## Sn3SiGe2 [Imm2]
GFN1-xTB (tight binding) results
V/N: 28.1 Å3/atom

## wurtzite CdS [P63mc], +2% uniaxial strain along [11-20], other dimensions held
Stillinger-Weber (force field) results
E_strained − E_unstrained: 3.573 meV/atom
uniaxial stress (tension positive): 2.281 GPa

## PbSi3Ge4 [P3m1]
revPBE results
density of states within about 0.4 eV of the Fermi energy: 0.143 states/eV per atom

## CuAu-ordered Ga0.5Al0.5N, ε_biax = +2% in the (001) plane, all other strains zero
GGA-PBE results
lowest zone-centre optic mode frequency (negative when imaginary): 249.8 cm-1